Simulation summary

gas-phase dissociation GeH(NMe2) → GeH + NMe2 by PBE0-D3(BJ)//ωB97X-D3(BJ) (remark: not checked against measurements) => bond dissociation energy at 0 K 3.23 eV
gas-phase dissociation RuMe2 → RuMe + CH3 by ωB97M-V//ωB97X-D3(BJ) (remark: not checked against measurements) => bond dissociation energy at 0 K 2.30 eV
SiI$_2$ + I channel of gas-phase SiI$_3$ dissociation by CCSD(T)//ωB97X-D3(BJ) (remark: not checked against measurements) => bond dissociation energy at 0 K 1.46 eV
reaction Zr(NCO)$_4$(g) → Zr(NCO)$_3$(g) + NCO(g) by ωB97M-V//ωB97X-D3(BJ) (remark: not checked against measurements) => bond dissociation energy at 0 K 5.10 eV
the gas-phase dissociation InBr3(py) → InBr3 + pyridine, py: pyridine by r2SCAN-D4//ωB97X-D3(BJ) (remark: not checked against measurements) => bond dissociation energy at 0 K 1.33 eV
RhI + I channel of gas-phase RhI$_2$ dissociation by CCSD(T)//ωB97X-D3(BJ) (remark: not checked against measurements; a ground state's spin is unsure) => bond dissociation energy at 0 K 1.98 eV
gas-phase dissociation Si(O)Me2 → SiMe2 + O by CCSD(T)//ωB97X-D3(BJ) (remark: not checked against measurements) => bond dissociation energy at 0 K 6.54 eV
SiHF + Br channel of gas-phase SiHFBr dissociation by B2GP-PLYP-D3(BJ)//ωB97X-D3(BJ) (remark: not checked against measurements) => bond dissociation energy at 0 K 2.71 eV
the gas-phase dissociation AlH(NH2) → Al(NH2) + H by CCSD(T)//ωB97X-D3(BJ) (remark: not checked against measurements) => bond dissociation energy at 0 K 1.74 eV
SiClBr$_2$ + Cl channel of gas-phase SiCl$_2$Br$_2$ dissociation by B2GP-PLYP-D3(BJ)//ωB97X-D3(BJ) (remark: not checked against measurements) => bond dissociation energy at 0 K 4.47 eV
gas-phase dissociation AlMe2(NH3) → AlMe(NH3) + CH3 by r2SCAN-D4//ωB97X-D3(BJ) (remark: not checked against measurements) => bond dissociation energy at 0 K 2.40 eV
SiBr + F channel of gas-phase SiFBr dissociation by B2GP-PLYP-D3(BJ)//ωB97X-D3(BJ) (remark: not checked against measurements) => bond dissociation energy at 0 K 6.20 eV
gas-phase dissociation Sc(MeCp)2 → Sc(MeCp) + MeCp by r2SCAN-D4//ωB97X-D3(BJ) (remark: not checked against measurements) => bond dissociation energy at 0 K 4.24 eV
MoCl$_3$Br + Cl channel of gas-phase MoCl$_4$Br dissociation by B2GP-PLYP-D3(BJ)//ωB97X-D3(BJ) (remark: not checked against measurements) => bond dissociation energy at 0 K 2.04 eV
the gas-phase dissociation HfF4(C2H4) → HfF3(C2H4) + F by B2GP-PLYP-D3(BJ)//ωB97X-D3(BJ) (remark: not checked against measurements) => bond dissociation energy at 0 K 6.13 eV
CF$_3$CHI + H channel of gas-phase CF$_3$CH$_2$I dissociation, parent molecule: 1,1,1-trifluoro-2-iodoethane by PBE0-D3(BJ)//ωB97X-D3(BJ) (remark: not checked against measurements) => bond dissociation energy at 0 K 4.09 eV